DFT results

r2SCAN meta-GGA predicts that the sodium lithium silicide NaLiSi2 in C2/c has a formation enthalpy of -0.1 eV atom⁻¹. r2SCAN meta-GGA predicts that Sr2Bi2O2Se3 in C2/m has a formation enthalpy of -1.7 eV atom⁻¹.